H-terminated Si(111) (one H per top-layer Si atom), C atom (in C5H9O2; bonded to H, O and 2 C) of reacted acetylacetone (enol) (turned into C5H9O2 (with H from the slab, on Si)), surface coverage 0.87 nm⁻²; PBEsol ΔSCF on r²SCAN+rVV10 geometries (remark: other products may be lower); BE(C 1s) relative to E_vac of the surface prior to adsorption (single-line experimental calibration): 291.04 eV
Hf in place of Zr at the 180° domain wall on (100) in polar orthorhombic (Pca21) ZrO2, with the tetragonal pattern kept and the polar layers in register, charge 0, defect at (0, 0, 0) of the non-polar parent's cell, one defect per 51 Å² of wall, wall moving with oxygen staying in its cation tetrahedron; LDA on r²SCAN+rVV10 geometries (remark: not checked against measurements; the fixed cell favours places midway through a step; depends on the cell's width); migration barrier for the domain-wall step through the defect, easier direction: 0.236 eV; barrier to the wall stepping through the defect in the less favorable direction: 0.237 eV; ΔE_barrier for the DW to pass the defect, overall, easier direction: 0.243 eV; overall barrier to wall passage through the defect, higher-barrier direction: 0.244 eV
uncovered (111) face of aluminum, C atom (bonded to 2 C and O, and to Al of the surface) of intact adsorbed acetylacetone (enol), surface coverage 0.91 nm⁻²; RPBE ΔSCF on r²SCAN+rVV10 geometries (remark: its lab check passed, but had no case like this); C 1s binding energy (referenced to the Fermi level, calibrated to one measured line): 285.46 eV
amorphous Si3N4 with 4.3×10¹⁴ cm⁻² NH2 and 4.3×10¹⁴ cm⁻² NH, reaction N-H* + Si2H6 → N-SiH2(SiH3)* + H2, in-plane cell area 1.16 nm², pressure of the gas 10 Pa; transition-state theory on optB88-vdW//r²SCAN+rVV10 (remark: r2SCAN+rVV10 missed its lab check on sticking probabilities; a lower path may exist; its edge-sharing tetrahedra may be unusually reactive; one patch of a glass that a learned potential made; the slab has a lower form); Arrhenius activation energy Ea with the adsorbed state as initial state, T = 250 °C: 1.32 eV; log10(k/s⁻¹) from the adsorbed state at 250 °C: -1.2; log10 of the backward rate constant (s⁻¹) at 250 °C: -6.4; lg of the reactive collision probability at the surface at 250 °C: -12.4
regular Ga-O bond near the a-Al2O3/a-InGaZnO4 interface, 2.3 Å into the amorphous InGaZnO4 from interface 1, total charge 0, reaction: among the atoms of Ga-O + HF, a step that breaks Ga-O and O-H and forms O-H; HISS + transition-state theory with a kT/h prefactor (remark: one path at one site in one model; a more direct path may be much lower; not checked against measurements); lg(kf/s⁻¹), ZPE-corrected, at 125 °C: 8.6; lg(kf/s⁻¹), ZPE-corrected, at 400 °C: 10.6; decadic logarithm of the ZPVE-corrected rate constant of the reverse reaction in s⁻¹ at 125 °C: 4.2; decadic logarithm of the ZPVE-corrected rate constant of the reverse reaction in s⁻¹ at 400 °C: 8.0
thermal ALD of RhSi on Si-terminated MnP-type RhSi(011) (axes b < a < c) from Rh(acac)3, then SiCl4, then H2, doses: 10 Pa for 2 s then 100 Pa for 10 s then 100 Pa for 10 s, with 5 s purges, acac: acetylacetonate; a mean-field microkinetic model on rev-vdW-DF2 (worse than guessing on published processes) (remark: this model missed its lab check; growth from the precursor alone may be false; the model has no sink for the precursor's carbon, so any that stays limits growth; self-limited growth, off the film's composition); net per-cycle Rh growth at 400 °C: 3.5 atoms/nm²; net per-cycle Si growth at 400 °C: 0.54 atoms/nm²
Ru (hcp) sigma-7 (21-30)[0001] symmetric tilt boundary containing In, on the Ru site under the strongest compression, 1 solute/0.61 nm²; r2SCAN (remark: this method missed its lab check); segregation energy relative to a substitutional site in bulk Ru (negative = favorable segregation): -0.38 eV
(010) 180° domain wall in orthorhombic Pca21 Hf0.750Ti0.250O2, phase flip of the tetragonal pattern, polar layers coincident across the wall, Pbca-like local stacking, a single random decoration of 168 lattice sites; LDA on r²SCAN+rVV10 geometries (remark: not checked against measurements); EDW: -17 mJ/m²; mean barrier for the wall to move one step, held flat (with oxygen crossing the cation plane): 205 mJ/m²
clean (10-10) surface of AlN, surface N atom (bonded to 3 Al, and to Ga of the adsorbate; 0.1 Å above the adsorbate-free surface's top heavy atom) beside intact adsorbed GaMe3, surface coverage 1.08 nm⁻²; PBEsol ΔSCF on r²SCAN+rVV10 geometries (remark: its lab check passed, but had no case like this; partly dissociated, with a bond stretched by over 18%; at best metastable, as a reacted form is lower); BE(N 1s) relative to E_vac of the surface prior to adsorption (single-line experimental calibration): 401.76 eV; EB(N 1s) − EB(substrate N 1s): 0.40 eV
isolated system of one neutral oxygen atom and one neutral iron atom, lowest state found, classical two-body scattering using the repulsive portion of V(R), COM collision energy; scalar-relativistic ωB97M-V (remark: not checked against measurements); σm at 100 eV: 1.94 Å²; σm at 300 eV: 1.15 Å²; σm at 1000 eV: 0.585 Å²; σm at 3000 eV: 0.252 Å²
an adlayer of CO on Si-terminated tetragonal MoSi2(112), 1.24 nm² cell; optB88-vdW//rev-vdW-DF2 (remark: not checked against measurements; the surface itself rearranges; lies above a mixture of thinner and denser layers in rev-vdW-DF2); integral adsorption energy per adsorbate at 3.2 nm⁻² (negative if bound): -0.64 eV; integral adsorption energy per adsorbate at 4.8 nm⁻² (negative if bound): -0.68 eV
the reaction Si2H6* → 2 SiH3* on Mo(110) precovered with 2.9 (CH3)3CN per nm², 1.75 nm² cell; harmonic transition-state theory on RPBE//rev-vdW-DF2 (remark: the path may rise further; any barrier to entering the layer is left out; only an estimate, as no saddle converged); log₁₀ of the reaction probability per gas-surface collision at 300 °C, without blocking by the layer: -13.8
Si vacancy close to the interface of a Si0.75Ge0.25 epilayer pseudomorphically strained to Si(001), 4.8 Å into Si from interface 1, 4-fold Si-coordinated site; TASK (remark: one site in one model; the same calculation in HSE06 missed its lab check); effective U for charge state +1: 0.06 eV; effective U for charge state 0: 0.63 eV; effective U for charge state -1: 0.06 eV
the gas-phase ion-pair formation e⁻ + GaMe2(SH) → GaMe2⁺ + SH⁻ + e⁻; ωB97M-V//ωB97X-D3(BJ) (remark: not checked against measurements); thermodynamic threshold (T = 0 K): 7.43 eV
bare TiN(100) slab, reaction butanal → C4H7O* + H* (by C-H scission, with the H going to the surface's N), in-plane cell area 1.16 nm², pressure of the gas 10 Pa; transition-state theory on optB88-vdW//r²SCAN+rVV10 (remark: r2SCAN+rVV10 missed its lab check on sticking probabilities; the path was followed in a higher electronic state; with estimated vibrations); log10(k/s⁻¹) from the adsorbed state at 250 °C: 3.2
InGaZnO4 (amorphous, 6.9 surface OH per nm²), C atom (bonded to 2 O, and to O of the surface) of intact adsorbed CO2, surface coverage 0.86 nm⁻²; HSE06 ΔSCF on r²SCAN+rVV10 geometries (remark: not checked against measurements; one small patch, and a learned potential made the glass; the surface is metastable, as it has a lower form; at best metastable, as a reacted form is lower; a bond of the surface opens); C 1s core-level shift with respect to C bound to 2 O atoms in gaseous CO2: -3.37 eV
a-SiO2 with an OH site density of 4.1 sites/nm², reaction Ru(tmm)(CO)3 → Ru(tmm)(CO)2* + CO (Ru(tmm)(CO)3 = tricarbonyl(trimethylenemethane)ruthenium) at a full inhibitor layer of trimethoxy(propyl)silane (bound by Si(nPr)(OMe)3 + H* → SiC5H13O2* + CH4O; 2.8 per nm²), less one molecule per cell,, in-plane cell area 1.45 nm², pressure of the gas 10 Pa; transition-state theory on rev-vdW-DF2//r²SCAN+rVV10 (remark: not checked against measurements; an unconfirmed saddle; one patch of a glass that a learned potential made; the separated products may be too high; the slab has a lower form; with estimated vibrations); log10 of the net turnover frequency in s⁻¹ at 150 °C, neglecting competing reactions: -16.5; log10 of the net turnover frequency in s⁻¹ at 250 °C, neglecting competing reactions: -13.7; log10 of the net turnover frequency in s⁻¹ at 350 °C, neglecting competing reactions: -11.8
Σ19 (331)[1-10] symmetric tilt grain boundary in L12 Al3Sc; PBEsol (remark: not checked against measurements); σGB (grain boundary energy): 1.078 J m⁻²
interstitial carbon near the 4H-SiC(1-100)/SiO2 interface, 0.2 Å into the 4H-SiC from interface 1, bonded to 1 C + 1 O at charge +2, bonded to 1 C + 1 O + 1 Si at charge -4; r2SCAN (remark: one site in one model; shallow levels aren't counted; includes a wider rearrangement of the stack; probably a metastable form; its depth differs with its charge); favoured charge state with the Fermi energy at the 4H-SiC VBM: 2 e; most stable charge state when EF lies at the CBM of 4H-SiC: -3 e
the gas-phase dissociative electron attachment e⁻ + Fe(chd)(CO)2 → Fe(CO)2⁻ + chd, chd: 1,3-cyclohexadiene; ωB97M-V//ωB97X-D3(BJ) (remark: not checked against measurements; the double hybrid and the other functionals disagree; a ground state's spin is unsure; spin-contaminated); thermodynamic threshold (T = 0 K): 0.87 eV
uncovered (111) face of copper, O atom (in CO; bonded to C) of reacted Fe(CO)5 (split into C4FeO4 (on Cu) and CO (on Cu)), surface coverage 1.14 nm⁻²; r²SCAN ΔSCF on r²SCAN+rVV10 geometries (remark: its lab check passed, but had no case like this; other products may be lower); O 1s binding energy (referenced to the Fermi level, calibrated to one measured line): 531.38 eV
interstitial H in amorphous Ga-Zn oxide (Ga:Zn = 1:1), 162-atom sample no. 1; HSE06 (relaxed in HSE06) + transition-state theory with r²SCAN prefactors (remark: a learned potential made the glass; the activation energy is too high, to judge by measurements); Arrhenius activation energy of the defect diffusivity (q = +1, 100–400 °C): 1.30 eV; log D0 (base 10, D0 in cm²/s) from the Arrhenius relation D = D0 exp(-Ea/kT), q = +1, 100 to 400 °C: -0.5
wurtzite Al0.67Sc0.33N with Ti on 4.17% of the cation sites and C on 4.17% of the anion sites, stress-free, one quasi-random Al30Sc16Ti2C2N46 cell, lowest unconstrained path found for polarization reversal in 48 formula units; r2SCAN (remark: not checked against measurements); polarization reversal barrier: 77.8 meV per formula unit
amorphous Al2SiO5, reaction Si-O + HF → Si-F + H-O of one molecule with one Si-O bond, at one 1.7 Å bond picked as typical, with the attacked Si bonded to 4 O, and the leaving O to 2 Si and 1 Al at angles of 92° and 139° to the bond; r²SCAN+rVV10 (remark: this method missed its lab check on reaction energies; a learned potential made the glass; other bonds change too; the search is unsure in glasses with a metal; includes a lasting rearrangement of the glass); reaction energy relative to the gas-phase molecule and the pristine glass (negative = exothermic): -0.17 eV